Mo3NbS8, 2D form
functional: r2SCAN+rVV10
WF: 6.1 eV

ScHfSn (space group P4/nmm), (100) surface, 10.5 Å film
functional: PBEsol
WF: 3.8 eV

C4HfMoNb2 (space group C2/m), (0 1 0) facet, 7.9 Å thick
functional: optPBE-vdW
WF: 4.0 eV

Mg2TiZr2 (space group I4/mmm), (1 1 0) facet, 4.3 Å thick
functional: r2SCAN
WF: 3.6 eV